First-principles data

Q: What does r2SCAN give for Cm3NbO7 [Cmcm]?
A: The closest Nb–O contact distance is 1.98 angstrom and the Cm–O nearest-neighbor distance is 2.28 angstrom.

Q: What does r²SCAN+U give for KCo(SO4)2 [C2/m]?
A: The O 2p orbital occupancy per atom is 4.9 and the VBM-referenced center of mass of the occupied O 2p partial DOS is -2.93 eV.

Task: estimate the r²SCAN+rVV10 result for C12H12Br4O2 [C2/c].
Answer: linear pressure coefficient of E_g -37.1 meV/GPa, computed volume deformation potential of the band gap a_V 0.45 eV, computed hydrostatic deformation potential of the lowest direct gap (dE/d ln V) 0.36 eV and B 12.2 GPa

Q: What does r2SCAN give for LuNi5 [P6/mmm]?
A: The unscreened Drude plasma frequency ħω_p is 4.59 eV, the minimum unscreened plasma energy over polarizations is 4.43 eV, the lowest plasmon energy is 8.71 eV, the −Re(ε)/Im(ε) at a wavelength of 633 nm is 0.30, the solar absorptance at zero transmittance is 35 % and the T_vis of a 10 nm film is 23 %.